Simulation summary

one V atom on free-standing monolayer GaSe with one Se vacancy in the upper face, where it lands from above, in a periodic sheet of 63 atoms | HSE06+rVV10 on r2SCAN+rVV10 geometries | highest occupied molecular orbital (HOMO) energy with respect to the vacuum on the atom's side of the sheet: -5.26 eV | E_LUMO vs. vacuum level on the side with the atom: -3.82 eV
one Sr atom on free-standing pristine monolayer GaSe, where it lands, in a periodic sheet of 64 atoms | HSE06+rVV10 on r2SCAN+rVV10 geometries | highest occupied molecular orbital (HOMO) energy with respect to the vacuum on the atom's side of the sheet: -4.23 eV | E_LUMO vs. vacuum level on the side with the atom: -2.40 eV
one Ta atom on free-standing monolayer 1H-MoSe2 with a vacancy of one Mo and three of its Se neighbours (cut from the upper face), where it lands from above, in a periodic sheet of 77 atoms | HSE06+rVV10 on r2SCAN+rVV10 geometries | highest occupied molecular orbital (HOMO) energy with respect to the vacuum on the atom's side of the sheet: -5.61 eV | E_LUMO vs. vacuum level on the side with the atom: -4.83 eV
lone Ca adatom on a suspended 1H-MoS2 sheet, one layer thick, with a 21.8° tilt boundary of pentagons and heptagons with Mo-Mo bonds, adsorbed state, 120-atom supercell of the sheet | HSE06+rVV10 on r2SCAN+rVV10 geometries (remark: the cell has a second, opposite boundary) | highest occupied molecular orbital (HOMO) energy with respect to the vacuum on the atom's side of the sheet: -5.34 eV | E_LUMO vs. vacuum level on the side with the atom: -4.63 eV
one Pb atom on free-standing monolayer 1H-MoSe2 with two Se vacancies, one in each face and as close as they can be, where it lands, in a periodic sheet of 79 atoms | HSE06+rVV10 on r2SCAN+rVV10 geometries | highest occupied molecular orbital (HOMO) energy with respect to the vacuum on the atom's side of the sheet: -5.22 eV | E_LUMO vs. vacuum level on the side with the atom: -4.19 eV
Cd single atom + V_Se(top) in free-standing InSe monolayer, deposited from above, final relaxed position, 63 atoms in the periodic sheet | r2SCAN+rVV10 | highest occupied molecular orbital (HOMO) energy with respect to the vacuum on the atom's side of the sheet: -5.58 eV | E_LUMO vs. vacuum level on the side with the atom: -4.22 eV
Cd adatom on a free-standing 1T-ZrS2 monolayer with a nearest-neighbour S divacancy across the layer, one vacancy in the top and one in the bottom face, adsorbed state, 46-atom supercell of the sheet | HSE06+rVV10 on r2SCAN+rVV10 geometries (remark: the spin state depends on the k-mesh) | highest occupied molecular orbital (HOMO) energy with respect to the vacuum on the atom's side of the sheet: -5.00 eV | E_LUMO vs. vacuum level on the side with the atom: -4.65 eV
Ca single atom + V_Se(top) in free-standing InSe monolayer, deposited from above, final relaxed position, 63 atoms in the periodic sheet | r2SCAN+rVV10 | highest occupied molecular orbital (HOMO) energy with respect to the vacuum on the atom's side of the sheet: -4.50 eV | E_LUMO vs. vacuum level on the side with the atom: -3.39 eV
isolated Re atom on substrate-free 1H-MoTe2 single layer with a through-thickness Te divacancy, one Te atom missing from each face at the same lateral site, adsorbed state, 61-atom supercell of the sheet | HSE06+rVV10 on r2SCAN+rVV10 geometries | highest occupied molecular orbital (HOMO) energy with respect to the vacuum on the atom's side of the sheet: -5.12 eV | E_LUMO vs. vacuum level on the side with the atom: -4.12 eV
Hf adatom on a free-standing 1T-HfSe2 monolayer with a nearest-neighbour Se divacancy across the layer, one vacancy in the top and one in the bottom face, adsorbed state, 46-atom supercell of the sheet | HSE06+rVV10 on r2SCAN+rVV10 geometries (remark: the spin state depends on the k-mesh) | highest occupied molecular orbital (HOMO) energy with respect to the vacuum on the atom's side of the sheet: -4.68 eV | E_LUMO vs. vacuum level on the side with the atom: -4.36 eV
single Re atom on Se-deficient freestanding monolayer 1H-WSe2, two neighbouring Se atoms removed from the top surface, deposited from above, final relaxed position, 79 atoms in the periodic sheet | r2SCAN+rVV10 | highest occupied molecular orbital (HOMO) energy with respect to the vacuum on the atom's side of the sheet: -4.93 eV | E_LUMO vs. vacuum level on the side with the atom: -4.20 eV
one Ga atom on free-standing monolayer 1H-MoSe2 with a vacancy of one Mo and three of its Se neighbours (cut from the upper face), where it lands from above, in a periodic sheet of 77 atoms | HSE06+rVV10 on r2SCAN+rVV10 geometries | highest occupied molecular orbital (HOMO) energy with respect to the vacuum on the atom's side of the sheet: -5.48 eV | E_LUMO vs. vacuum level on the side with the atom: -4.42 eV